* PbS (lead sulfide) (No. 11), (010)-oriented surface, film 6.0 angstroms in thickness: EV93 E_vac − E_CBM 3.58 eV; vs measured: PbS (Fm-3m): electron affinity 4.6 eV (300 K)
* AlB2-type YB2 (P6/mmm), Rh substituting for Y, 1 in 8: HSE06 substitution energy E_sub 1.18 eV
* PtNi3Si5 (P3m1), Ga substituting for Si (site 5 of 5), 1 in 20: PBEsol density of states within about 0.4 eV of the Fermi energy 0.299 states/eV per atom
* B5SbAs4 (No. 160), point defect V_{B}× (site 3 of 5), periodic cell with 30 atoms: mTASK computed width of the largest electronic gap close to E_F 0.628 eV, computed electronic gap between occupied and empty levels 0.000 eV
* NiTa2S6, point defect V_{S}× (next to 1 Ni) in a sheet, periodic cell with 27 atoms: LDA (remark: doubtful) total magnetic moment per cell 0.490 Bohr magnetons
* SnGe2Si3N8 (No. 44), point defect V_{N}× (next to 2 Ge and 2 Si), relative to the pure elements, supercell of 28 atoms: LDA (remark: doubtful: it includes the strain energy of another functional's geometry) energy of formation 4.51 eV
* In5GaP2Sb4 (No. 25), point defect Ga_{P}× (next to 2 Ga and 2 In), periodic cell with 24 atoms: PBEsol computed electronic gap between occupied and empty levels 0.000 eV
* La4YGa5 (No. 123): r²SCAN-L density of states within about 0.2 eV of the Fermi energy 0.534 states/eV per atom
* rock-salt magnesium selenide: MS1 strong-absorption edge at α = 10 × 10⁴ cm⁻¹ 4.192 eV, reflectance at 589 nm 19.31 %, refractive index n (λ = 589 nm) 2.568, Im(ñ) at 589 nm 0.000, refractive index n (λ = 193 nm) 2.075, Im(ñ) at 193 nm 2.318; vs measured: refractive index 2.44 (rock salt, at 589 nm)
* chalcopyrite-type zinc silicon phosphide, point defect Sn_{Si}, Sn doping level: 25%: PBEsol+D3(BJ) computed width of the largest electronic gap close to E_F 1.129 eV, computed electronic gap between occupied and empty levels 1.129 eV; vs measured: undoped ZnSiP2 (chalcopyrite, I-42d): band gap 2.15 eV (single crystal, 77 K, pseudodirect, lowest of three valence bands, polarized optical absorption)
* Na2AgAuTe2 (P-6m2), (11-20) surface, 4.7 Å film: PBEsol surface energy γ 0.40 J/m²
* CrSnO2 (No. 166), point defect S_{O}, 1-in-14 replacement: LDA (remark: doubtful: it includes the strain energy of another functional's geometry) substitution energy E_sub 3.23 eV
* CdS (cadmium sulfide) (No. 8), point defect As_{S} (site 4 of 6), 1-in-24 replacement: r²SCAN substitution energy E_sub 2.49 eV
* Zn3Se2Te (No. 21), point defect V_{Zn}× (next to 3 Se and 1 Te), relative to the pure elements, supercell of 24 atoms: HSE06 (remark: doubtful: it includes the strain energy of another functional's geometry) energy of formation 3.75 eV
* Ta5WMo6 (No. 71): PBEsol density of states within about 0.4 eV of the Fermi energy 0.601 states/eV per atom
* Pt3TiTeSe7 (Cm), sheet, 2 layers: r²SCAN+D3(BJ) energy of cleavage 0.41 J/m²
* PtAgCu5Al (No. 160), (11-20)-oriented surface, film 10.4 angstroms in thickness: HSE06 (remark: doubtful: it includes the strain energy of another functional's geometry) surface energy γ 1.25 J/m²
* ScHf4Rh5 (No. 123), (101)-oriented surface, film 9.5 angstroms in thickness: r²SCAN density of states within about 0.2 eV of the Fermi energy 0.751 states/eV per atom
* VPtS2Se2 (No. 12), 2D sheet, layer count 1: r²SCAN+D3(BJ) enthalpy of formation -0.62 eV per atom
* SrAl, (10-10) film, about 12 Å thick, with In for the outermost Al: HSE06 work function 2.89 eV
* alpha-UH2O4, point defect Nb_{U}, 1-in-8 replacement: PBEsol a-axis length 4.179 Å, lattice parameter b 10.11 Å, c-axis length 6.816 Å, average distance from the dopant site to its 2 nearest neighbors 1.799 Å, ΔV/V (per-atom volumes) -0.647 %
* NiAs-type palladium monotelluride: r²SCAN+SOC (remark: doubtful) density of states within about 0.4 eV of the Fermi energy 0.445 states/eV per atom
* V3Rh7, (100) film, about 13 Å thick ({110} on the underlying cubic axes), with Co for the outermost Rh: r²SCAN (remark: doubtful) density of states within about 0.2 eV of the Fermi energy 0.919 states/eV per atom, spin polarization P close to the Fermi level -27.79 %, maximum atom-resolved spin moment 1.980 Bohr magnetons
* CoAgCu4 (No. 99), (110)-oriented surface, film 7.3 angstroms in thickness: r²SCAN density of states within about 0.2 eV of the Fermi energy 0.415 states/eV per atom, maximum atom-resolved spin moment 2.010 Bohr magnetons